Calculated properties

AlBr adsorbed on Mo(111) | detailed balance with unit sticking on r2SCAN+rVV10//rev-vdW-DF2 (remark: the same calculation in rev-vdW-DF2 missed its lab check on binding energies; some starts fell apart, so it may be short-lived) | log10 of the desorption rate constant in s⁻¹ (200 °C): -28.5 | log10 of the desorption rate constant in s⁻¹ (300 °C): -20.7 | log10 of the desorption rate constant in s⁻¹ (400 °C): -15.3
adsorbed CH3Cl on Ni–Si-terminated NiSi(010) (lattice constants ordered b < a < c) | detailed balance with unit sticking on rev-vdW-DF2 (remark: this method missed its lab check on binding energies) | log10 of the desorption rate constant in s⁻¹ (200 °C): 11.4 | log10 of the desorption rate constant in s⁻¹ (300 °C): 12.0 | log10 of the desorption rate constant in s⁻¹ (400 °C): 12.3